compound & system & method & remark & r(In-C) [Å] & smallest r(In–Ru) to a substrate atom [Å] & maximum In–Ru bond distance to the substrate [Å] & smallest r(In–Al) to a substrate atom [Å] & maximum In–Al bond distance to the substrate [Å] & perpendicular height above the outermost heavy atom of the adsorbate-free substrate [Å] \\
\hline
clean RuAl(110) slab & In atom (in CH3In; bonded to C, and to 2 Ru and 2 Al of the surface) of reacted InMe3 (split into CH3In (on Al and Ru) and 2 × CH3 (on Al and Ru)), surface coverage 1.00 nm⁻² & r2SCAN+rVV10 & other products may be lower & 2.15 & 2.62 & 2.69 & 2.98 & 3.02 & 2.1 \\